crystal & space group & method & result \\
\hline
TlPaTeO6 & P-31c, #163 & r²SCAN & n(Tl 6s) per atom summed over filled states 1.9; occupied Tl 6s band center relative to the valence band maximum -2.23 eV; n(Tl 6p) per atom summed over filled states 0.4; occupied Tl 6p band center relative to the valence band maximum -2.63 eV; n(Pa 6d) per atom summed over filled states 1.5; occupied Pa 6d band center relative to the valence band maximum -3.58 eV \\
Sc6AgTe2 & P-62m, #189 & r²SCAN & n(Te 5p) per atom summed over filled states 4.5; band center ε_5p − E_F of occupied Te states -4.61 eV \\
Ag5Se2F2 & C2/m, #12 & r²SCAN & n(Ag 4d) per atom summed over filled states 9.8; band center ε_4d − E_F of occupied Ag states -3.57 eV; n(Se 4p) per atom summed over filled states 4.7; band center ε_4p − E_F of occupied Se states -3.21 eV; n(F 2p) per atom summed over filled states 5.7; band center ε_2p − E_F of occupied F states -4.33 eV \\
SrZn3In & I4mm, #107 & r²SCAN & n(Zn 3d) per atom summed over filled states 10; band center ε_3d − E_F of occupied Zn states -7.37 eV; n(In 5s) per atom summed over filled states 1.6; band center ε_5s − E_F of occupied In states -5.57 eV; n(In 5p) per atom summed over filled states 3.4; band center ε_5p − E_F of occupied In states -2.13 eV \\
Ba2BiPtO6 & Fm-3m & r²SCAN & n(Pt 5d) per atom summed over filled states 7.6; band center ε_5d − E_F of occupied Pt states -3.64 eV; n(O 2p) per atom summed over filled states 5.1; band center ε_2p − E_F of occupied O states -2.73 eV \\
Ca6AlN5 & P6_3/mcm, #193 & r²SCAN & n(Al 3p) per atom summed over filled states 1.1; occupied Al 3p band center relative to the valence band maximum -2.34 eV; n(N 2p) per atom summed over filled states 4.8; occupied N 2p band center relative to the valence band maximum -1.04 eV \\
AgInZrBr6 & P-31c, #163 & r2SCAN+rVV10 & n(Br 4p) per atom summed over filled states 5.4; occupied Br 4p band center relative to the valence band maximum -2.92 eV \\
YPt6Sn & P4/mmm, #123 & r²SCAN & n(Y 4d) per atom summed over filled states 2.2; band center ε_4d − E_F of occupied Y states -3.44 eV; n(Pt 5d) per atom summed over filled states 9.0; band center ε_5d − E_F of occupied Pt states -3.21 eV; n(Sn 5s) per atom summed over filled states 1.4; band center ε_5s − E_F of occupied Sn states -8.09 eV \\